{"compound": "Ga_Si close to the interface of the a-SiO2/a-InGaZnO4 heterostructure, model no. 2", "system": "distance to interface 1 = 5.7 Å, in a-SiO2, O coordination number 4", "method": "HISS", "remark": "one site in one model; shallow levels aren't counted", "equilibrium charge state for EF = E_VBM of a-InGaZnO4 [e]": 0.00, "q at EF = E_CBM of amorphous InGaZnO4 [e]": -1}